ωB97M-V//ωB97X-D3(BJ) gives gaseous Hf(NMe2)3 (name: tris(dimethylamido)hafnium) (remark: not checked against measurements) a vertical ionization energy of 5.41 eV and an adiabatic ionization energy (AIE) of 5.23 eV.
CCSD(T)//ωB97X-D3(BJ) gives gaseous Te(iPr)Cl (name: chloro(isopropyl)tellurium) (remark: not checked against measurements) a vertical ionization energy of 8.18 eV, an adiabatic ionization energy (AIE) of 8.13 eV, an electron affinity (vertical) of 0.34 eV, an EA_ad of 1.47 eV and a vertical electron detachment energy of the anion of 2.43 eV.
PBE0-D3(BJ)//ωB97X-D3(BJ) gives gaseous SnMe3(iPr) (name: isopropyltrimethyltin) (remark: not checked against measurements) a vertical ionization energy of 8.57 eV and an adiabatic ionization energy (AIE) of 7.62 eV.
PBE0-D3(BJ)//ωB97X-D3(BJ) gives gaseous HfF(NMe2) (name: (dimethylamido)fluorohafnium) (remark: not checked against measurements) a vertical ionization energy of 6.57 eV, an adiabatic ionization energy (AIE) of 6.33 eV, an electron affinity (vertical) of 0.37 eV, an EA_ad of 0.45 eV and a vertical electron detachment energy of the anion of 0.61 eV.
ωB97M-V//ωB97X-D3(BJ) predicts that gaseous GeH2(OMe2) (name: (dimethyl ether)dihydridogermanium) (remark: not checked against measurements) has a vertical ionization energy of 8.07 eV, an adiabatic ionization energy (AIE) of 7.35 eV, an AEA (anion consists of loosely bound fragments) of 0.56 eV and a vertical photodetachment energy of the anion (loosely associated fragments) of 1.23 eV.
CCSD(T)//ωB97X-D3(BJ) predicts that gaseous HfMeF3 (name: trifluoro(methyl)hafnium) (remark: not checked against measurements) has a vertical ionization energy of 10.96 eV, an adiabatic ionization energy (AIE) of 10.00 eV, an EA_ad of 0.14 eV and a vertical electron detachment energy of the anion of 1.50 eV.
PBE0-D3(BJ)//ωB97X-D3(BJ) gives gaseous GeCl2(OtBu) (name: (tert-butoxo)dichlorogermanium) (remark: not checked against measurements) a vertical ionization energy of 8.81 eV, an electron affinity (vertical) of 2.29 eV, an EA_ad of 3.31 eV and a vertical electron detachment energy of the anion of 4.13 eV.
PBE0-D3(BJ)//ωB97X-D3(BJ) gives gaseous BCl2(NMe2) (name: dichloro(dimethylamino)borane) a vertical ionization energy of 9.40 eV.
PBE0-D3(BJ)//ωB97X-D3(BJ) predicts that gaseous SiF (name: fluorosilylidyne radical) (remark: not checked against measurements) has a vertical ionization energy of 7.63 eV, an electron affinity (vertical) of 0.88 eV and a vertical electron detachment energy of the anion of 1.03 eV.
PBE0-D3(BJ)//ωB97X-D3(BJ) predicts that gaseous PdH (name: palladium monohydride) (remark: not checked against measurements) has a vertical ionization energy of 8.77 eV, an adiabatic ionization energy (AIE) of 8.74 eV, an electron affinity (vertical) of 1.12 eV, an EA_ad of 1.13 eV and a vertical electron detachment energy of the anion of 1.12 eV.
PBE0-D3(BJ)//ωB97X-D3(BJ) gives gaseous H2S2 (name: disulfane) a vertical ionization energy of 9.92 eV and an adiabatic ionization energy (AIE) of 8.88 eV.
B2GP-PLYP-D3(BJ)//ωB97X-D3(BJ) predicts that gaseous GeH2(NH3) (name: amminedihydridogermanium) (remark: not checked against measurements) has a vertical ionization energy of 7.87 eV, an adiabatic ionization energy (AIE) of 7.26 eV, an AEA (anion consists of loosely bound fragments) of 0.32 eV and a vertical photodetachment energy of the anion (loosely associated fragments) of 1.24 eV.
PBE0-D3(BJ)//ωB97X-D3(BJ) gives gaseous ZnMe2(SMe2) (name: (dimethyl sulfide)dimethylzinc) (remark: not checked against measurements) a vertical ionization energy of 8.40 eV and an adiabatic ionization energy (AIE) of 7.54 eV.
PBE0-D3(BJ)//ωB97X-D3(BJ) gives gaseous ZnEt(NMe2) (name: (dimethylamido)(ethyl)zinc) (remark: not checked against measurements) a vertical ionization energy of 7.34 eV.
r²SCAN-D4//ωB97X-D3(BJ) predicts that gaseous SnMe(NH2) (name: amido(methyl)tin) (remark: not checked against measurements) has a vertical ionization energy of 8.15 eV, an adiabatic ionization energy (AIE) of 7.89 eV, an electron affinity (vertical) of 0.21 eV, an EA_ad of 0.45 eV and a vertical electron detachment energy of the anion of 0.61 eV.
B2GP-PLYP-D3(BJ)//ωB97X-D3(BJ) gives gaseous AlCl2(OH2) (name: aquadichloroaluminium) (remark: not checked against measurements) a vertical ionization energy of 7.77 eV, an adiabatic ionization energy (AIE) of 6.25 eV, an electron affinity (vertical) of 0.94 eV, an AEA (anion consists of loosely bound fragments) of 1.89 eV and a vertical photodetachment energy of the anion (loosely associated fragments) of 3.22 eV.